First-principles data

When R3m InGaZnO4 with 11.1% of the Ga atoms replaced by Ce (1.4×10²¹ cm⁻³) (ordered uncharged dopants in a crystal with separate gallium and zinc layers, r2SCAN-optimized lattice of the undoped material, spin-orbit effects ignored) is calculated with r2SCAN (remark: not checked against measurements; dopant states pin the Fermi level, so the carrier count is an estimate), the share of the conduction band edge on Ce is 6.1 % and the spin splitting of the conduction band edge (minority minus majority) is 0.066 eV.
When polar o-ZrO2 co-doped on the cation sublattice with Gd (6.25%) and Nb (6.25%) (fully relaxed, single Zr28Gd2Nb2O64 SQS) is calculated with PBEsol (remark: not checked against measurements; 4f levels left out), the computed band gap (counting any defect levels) is 3.1 eV.
We ran harmonic transition-state theory on r2SCAN+rVV10//rev-vdW-DF2 on IrH(CO)2* → IrH(CO)* + CO* on Ir(111) (remark: the same calculation in rev-vdW-DF2 missed its lab check on barriers) and found that its log10 of the forward rate constant in s⁻¹ (200 °C) is 10.2, its log10 of the forward rate constant in s⁻¹ (300 °C) is 10.6, its log10 of the forward rate constant in s⁻¹ (400 °C) is 10.9 and its log10 of the backward rate constant in s⁻¹ (300 °C, per site at unit coverages) is 8.7.
When the Nb_Si defect in cubic CoSi (P213, #198) is calculated with LAK + defect scattering theory (remark: not checked against measurements; only the initial slope, as a whole at.% may add far less; may not be converged with the cell's size), the residual resistivity in the dilute limit is 105 μΩ cm per at.%.
We ran r2SCAN on the V_Si defect in orthorhombic ZrSi2 (Cmcm, #63) (remark: this method missed its lab check on diffusion in compounds) and found that its effective formation energy (stoichiometric crystal at 300 °C) is 1.10 eV.
We ran r2SCAN with semicore states on a Zn atom (bonded to 5 O at 1.95 to 2.45 Å) in amorphous In-Ga-Zn oxide (In:Ga:Zn = 4:2:3) (defect-free, quenched sample 3) (remark: such values missed their lab check; a learned potential made the glass) and found that its quadrupole coupling C_Q of ⁶⁷Zn is 16.0 MHz.
We ran DLPNO-CCSD(T)/CBS//B3LYP-D4 plus ωB97M-V/SMD solvation on the H3O⁺-promoted hydrolysis of the Si–N bond of the Si3N4 model cluster Si(NHSiH3)2F-NHSiH3 in water (1 M etchant, 3 more waters treated explicitly, associative channel) (remark: this method missed its lab check; the change with temperature is unreliable; ωB97M-V's Si-N barriers are far below those from measured etch rates) and found that its log10 of the Eyring rate per bond in s⁻¹ (80 °C, 1 mol/L of etchant) is 3.9 and its log10 of the Eyring rate per bond in s⁻¹ (160 °C, 1 mol/L of etchant) is 3.3.
When a gain peak (mostly the scissor of NH2 bonded to Si) in the infrared difference spectrum (after less before, reacting groups only, field normal to the surface, 20 cm-1 line width) of the step N-MoF5* + N2H4 → N-MoF4(NHNH2)* + HF (earlier: MoF6 binds at N-H and loses F as HF; one surface proton had also moved) on β-Si3N4(0001) with 6.0 NH2/nm² and 6.0 NH/nm² (supercell cross-section 1.5 nm²) is calculated with r2SCAN+rVV10 (remark: not checked against measurements; the product may have lower forms), the infrared intensity gained (per cell, as that of one line of the same height) is 22 km/mol.